Calculated properties

Calculations on the reaction GeH3SiH3(g) → GeH2SiH3* + H* (dissociative adsorption) at two bonded surface atoms (bare Ge and bare Ge) on otherwise H-terminated Ge(110) (cell cross-section 1.36 nm² parallel to the surface) with r2SCAN+rVV10 yield a length of the newly formed Ge-Ge bond in the product of 2.45 angstrom and a formed H-Ge bond length in the final state (FS) of 1.54 angstrom.